DFT results

With HSE06, we obtain for CuGeSbTe (R3m) (on the lattice of CuGeAsTe) (remark: without LO-TO splitting) a top zone-centre optical mode of 284 cm-1.
With PBEsol, we obtain for AlCTi2 MAX phase (P63/mmc) a V/N of 13.6 Å3/atom.
Calculations on Al2AuPt2Ru (P-4m2) with optB86b-vdW yield a V/N of 17.6 Å3/atom.
Calculations on Cu3Rh (Pmmm) with HSE06 yield a D(E) averaged from about 0.2 eV below to about 0.2 eV above EF of 0.531 states/eV per atom and an average vF of 4.862 10⁵ m/s.
With PBEsol, we obtain for As3SbSc4 (Cmmm) (remark: without LO-TO splitting) a top zone-centre optical mode of 284 cm-1.
With r²SCAN, we obtain for In3Rh4V4Zn (I4mm) a formation energy per atom of -0.33 eV atom⁻¹.
With MACE-MPA-0 (machine-learned potential), we obtain for Be5MgS2Te4 (P3m1) (remark: without LO-TO splitting) a top zone-centre optical mode of 574 cm-1.
With PET-MAD-S 1.6 (machine-learned potential), we obtain for CaIInO6 (P312) a lowest optical-branch frequency at the BZ center (negative for an imaginary mode) of 98.22 cm-1.